DFT results

RPBE on r2SCAN geometries run on added Bi atom in a-Ta75Si25, relaxed from the largest voids, site-averaged (remark: not checked against measurements; a learned potential made the glass) finished: solution energy relative to bulk Bi = 2.93 eV
PBEsol on rescaled r2SCAN geometries run on CoSi (P213), V_Si–P complex, P coordinated by 7 Co and 6 Si, vacancy formation energy included, P referenced to P2 gas and removed Si to elemental Si (remark: not checked against measurements) finished: solution energy without ZPE correction = -0.73 eV, solution energy including r2SCAN zero-point energy = -0.70 eV
PBE0-D3(BJ) on r2SCAN+rVV10 geometries run on MgAl2O4 (amorphous), one H2 molecule, min.-energy site, 1 cell, d(center–nearest atom) = 2.37 Å in pristine glass, min. contact d(H···O) = 2.31 Å (remark: not checked against measurements; a learned potential made the glass) finished: solution energy (relative to the free gas, negative if bound) = 0.22 eV
RPBE on rescaled r2SCAN geometries run on TiAl3 (I4/mmm), interstitial P, most stable site, P next to 5 Al and 4 Ti, host Al displaced off the lattice sites, P taken from P2 gas (remark: not checked against measurements) finished: solution energy without ZPE correction = 0.83 eV, solution energy including r2SCAN zero-point energy = 0.86 eV